First-principles data

N12 predicts that a W dopant on a Co site in cubic VCo₃ (Pm3̄m) (1 in every 24 substituted) has a density of states within about 0.4 eV of the Fermi level of 1.064 states/eV per atom.
DFT (r2SCAN) predicts that orthorhombic Sc₅Si₂Bi (Fmmm) has a density of states within about 0.4 eV of the Fermi level of 1.070 states/eV per atom.
DFT (r2SCAN) predicts that neutral antisite In on the Zr sublattice (14-fold site) in hexagonal Zr₆MnIn₂ (P6̄2m) (27-atom simulation cell) has a density of states within about 0.4 eV of the Fermi level of 0.986 states/eV per atom.
DFT (r2SCAN) gives monoclinic La₄Ag₃Au (Pm) a density of states within about 0.4 eV of the Fermi level of 0.897 states/eV per atom and an energy of mixing from LaAu and LaAg in the Pnma structure of -2.233 meV/atom.
BEEF-vdW predicts that NbTa4Mo4 (Imm2) has a density of states within about 0.4 eV of the Fermi level of 0.820 states/eV per atom and an energy of mixing from NbMo8 and NbTa8 in the I4/mmm structure of -128.9 meV/atom.
DFT (PBEsol) gives tetragonal TaMnIrRh (I4̄m2) a density of states within about 0.4 eV of the Fermi level of 0.846 states/eV per atom and a largest spin moment on one atom of 2.704 μB.
DFT-LDA gives neutral antisite vanadium on the Al sublattice in cubic V₃Al (Fm3̄m) (32-atom simulation cell) (remark: doubtful: the average over energy may be far from the value at the Fermi level itself, and can even change the other way) a density of states within about 0.4 eV of the Fermi level of 1.161 states/eV per atom.
DFT (r2SCAN) gives a Sn dopant on a Nb site (12-fold site) in tetragonal Nb₅Se₄ (I4/m) (1 in every 15 substituted) a density of states within about 0.4 eV of the Fermi level of 0.558 states/eV per atom.
DFT (r2SCAN) gives Hf3ZrRu4Co16 (P-43m) a density of states within about 0.4 eV of the Fermi level of 0.986 states/eV per atom, a spin polarisation near the Fermi level of -55.21 %, a largest spin moment on one atom of 1.768 μB and an energy of mixing from ZrRuCo4 and HfRuCo4 in the F-43m structure of 0.181 meV/atom.
BEEF-vdW gives a neutral Rh vacancy in rhombohedral La₃Rh₂ (R3̄) (30-atom simulation cell) a density of states within about 0.4 eV of the Fermi level of 0.908 states/eV per atom.
r2SCAN+SOC gives a Ba dopant on a Sr site (site 1 of 2) in rhombohedral Sr₃SbO₆ (R3̄) (1 in every 12 substituted) (remark: doubtful: the average over energy may be far from the value at the Fermi level itself, and can even change the other way) a density of states within about 0.4 eV of the Fermi level of 0.814 states/eV per atom.
DFT (r2SCAN) predicts that NiSi2 (Fm-3m) has a density of states within about 0.4 eV of the Fermi level of 0.284 states/eV per atom.